AlSb3O6 in Cmc21 by hybrid DFT (HSE06) => volume 16.5 Å³ per atom
rhombohedral Fe2Cu2Ga (11-20) in R-3m, No. 166 by RPBE => adsorption energy of O by RPBE 0.006 eV